Simulation summary

formula & space group & functional & remark & energy of mixing from ZnSe and HgSe in the F-43m structure [meV/atom] \\
\hline
ordered Zn0.75Hg0.25Se & P-43m, cubic & HSE & doubtful: it includes the strain energy of another functional's geometry & 13.13 \\